compound	symmetry	functional	result
Mn2Fe3W(PO4)6	No. 146	r2SCAN+U	W-site Vzz -34.4 ×10²¹ V/m²; ηQ(W) 0.00
CrCo5P	P4/mmm	DFT-r2SCAN	optical dielectric constant (real part, 633 nm) -2.9; imaginary part of the dielectric function at 633 nm 36